Calculations on CuAuPtSc (Pmmm) with PET-OMat-S (machine-learned potential) (remark: without LO-TO splitting) yield a highest optical phonon frequency at Γ of 211 1/cm.